Compound & Space group & System & Functional & Remark & Result \\
\hline
tin antimonide SnSb$_{3}$ & R-3m & +2% uniaxial strain along [11-20] & r2SCAN & - & mean atomic volume 30.8 A^3/atom \\
zirconium cobalt silicide Zr$_{4}$CoSi$_{4}$ & C2/m & - & PBEsol+DMFT & - & maximum long-time d-shell magnetic moment in the paramagnetic phase 0.117 Bohr magnetons; max. d-shell μ$_{inst}$ 1.406 Bohr magnetons; effective mass enhancement 1.116 \\
B3 titanium mononitride & - & - & LDA & doubtful: it includes the strain energy of another functional's geometry & relative energy E$_{rel}$ vs. the WC-type polymorph 46.23 meV/atom \\
YReCo4 & F-43m & - & PBEsol & - & E$_{f}$ 0.12 eV/atom \\
SiH$_{8}$ & I-4m2 & at 0.5 GPa & r2SCAN+D3(BJ) & - & harmonic average of the effective mass of holes over crystal directions 2.497 m0 \\
Hf2CTe & P63/mmc & - & PBEsol & - & mean atomic volume 17.0 A^3/atom \\
zirconium hafnium nitride ZrHf$_{3}$N$_{4}$ & Cmmm & - & MACE-MPA-0 (machine-learned potential) & - & E$_{f}$ -1.80 eV/atom \\
Sc$_{6}$FeZn$_{5}$ intermetallic & Immm & - & PBEsol & - & density of electronic states g(E) within roughly 0.4 eV on either side of the Fermi level 0.704 states/eV per atom \\
YAuOS & Cmme & -1% biaxial strain in the (001) plane & PET-OMat-S+D3(BJ) (machine-learned potential) & - & energy relative to the unstrained structure 2.038 meV/atom; average of the two in-plane principal stresses (tension taken as positive) -1.917 GPa \\
Ga$_{4}$NAs$_{3}$ & Cm & at 10 GPa & GFN1-xTB (tight binding) & - & mean atomic volume 18.5 A^3/atom \\
C8H4N2 & P21/c & - & HSE06+D3 & doubtful & electron band mass 2.65 m0 \\
MoAl$_{4}$ intermetallic & I4/m & - & r2SCAN+D3(BJ)-ATM+SOC & - & density of electronic states g(E) within roughly 0.2 eV on either side of the Fermi level 0.469 states/eV per atom \\
tantalum niobium carbide Ta$_{2}$Nb$_{2}$C$_{5}$ & Cm & -1.2% biaxial strain in the (001) plane & PBEsol & - & density of electronic states g(E) within roughly 0.2 eV on either side of the Fermi level 0.402 states/eV per atom; energy relative to the unstrained structure 6.823 meV/atom; average of the two in-plane principal stresses (tension taken as positive) -7.201 GPa \\
TaI3Br & C2/m & - & optB88-vdW & - & electron band mass 1.37 m0 \\
CoNi5Ti & I4mm & - & LDA & - & calculated E$_{gap}$ 0.00 eV \\
AuPt$_4$Tb & No. 216 & - & HSE06 & - & calculated E$_{gap}$ 0.00 eV \\
Ti2Mo5Co & Pmmm & +1% uniaxial strain along [100] & PBEsol & - & distance from Co to its farthest first-shell neighbor 3.143 Å; mean transverse strain ε$_{trans}$ -0.297 % \\
lutetium(III) chloride & Pmmn & - & HSE06+D3 & - & mean atomic volume 28.4 A^3/atom \\
ZrMn2Zn3 & P4/mmm & -3% biaxial strain in the (001) plane & N12 & - & mean atomic volume 14.5 A^3/atom \\
W$_{2}$TiS$_{2}$Se$_{2}$Te$_{2}$ & P3m1 & - & r2SCAN+D3(BJ) & - & calculated E$_{gap}$ 0.00 eV \\
strontium palladium bromide SrPdBr$_{6}$ & R-3 & - & LDA & - & stiffness matrix element C13 29.58 GPa; stiffness matrix element C33 52.31 GPa; stiffness matrix element C44 11.23 GPa; ν$_{VRH}$ 0.386; polycrystalline longitudinal sound velocity 3.191 km/s; shear sound speed (polycrystalline) 1.373 km/s \\
CoRu5Sn6 & C2/m & -2.4% biaxial strain in the (001) plane & PBEsol+DMFT & - & calculated E$_{gap}$ 0.00 eV \\
Ba$_{4}$SiGe$_{3}$ & Cm & - & AM05 & - & density of electronic states g(E) within roughly 0.2 eV on either side of the Fermi level 0.352 states/eV per atom \\
BaGa$_{2}$GeO$_{6}$ & R3 & R3 order with 33% unlike pairs & LAK & doubtful: it includes the strain energy of another functional's geometry & energy difference ΔE with respect to the R-3 arrangement having 67% dissimilar-atom pairs 86.50 meV/atom \\